DFT results

We ran PBEsol on a (010)-oriented surface of WGeAs (space group No. 12) (film thickness 8.1 Å) and found that its γ_surf is 1.9 J m-2.
We ran r²SCAN on substitutional tellurium on the selenium site (TeSe) (site 1 of 3) in Sc6SbSe5 (space group No. 12) (1-in-20 replacement) and found that its lattice parameter a is 6.814 angstrom, its cell parameter along the b axis is 11.77 angstrom, its c-axis length is 6.806 angstrom, its mean distance between the dopant and its 6 nearest neighbours is 2.912 angstrom and its atomic volume change ΔΩ/Ω0 is 1.059 %.
We ran r2SCAN+rVV10 on La3Ni4Si2 (space group No. 12) and found that its cell volume per atom is 19 Å^3/atom.
We ran r²SCAN on neutral antisite scandium on the cobalt sublattice (ScCo) in ScCo4Al8 (space group No. 139) (26-atom supercell) and found that its electronic DOS in a window of about ±0.4 eV centered on the Fermi energy is 0.512 states/eV per atom.
When the (001) surface of Ti3B3N (space group Cmcm) (7.5 Å film) is calculated with PBEsol, the electronic DOS in a window of about ±0.2 eV centered on the Fermi energy is 0.484 states/eV per atom.
When substitutional bromine on the oxygen site (BrO) in O1-nickel dioxide (16.7% Br substitution) is calculated with r2SCAN+rVV10, the cell spin magnetic moment is 1 μB and the largest local spin magnetic moment μ_spin is 0.355 μB.
We ran r²SCAN on a (010)-oriented surface of SrMnZrN3 (space group No. 11) (film thickness 9.9 Å) (remark: doubtful) and found that its ionization energy is 3.0 eV.
When Sc substituting for Fe in LiLa2FeO6 (space group R-3) (1 in 4) is calculated with r²SCAN (remark: not the ground state; doubtful), the substitution energy is -1.1 eV.